Calculated properties

GGA-PBEsol run on HfRhCoGa in F-43m finished: ΔHf = -0.69 eV/atom
PET-OMat-S (machine-learned potential) run on HgTl in Pm3̄m, No. 221 finished: ΔHf = -0.03 eV/atom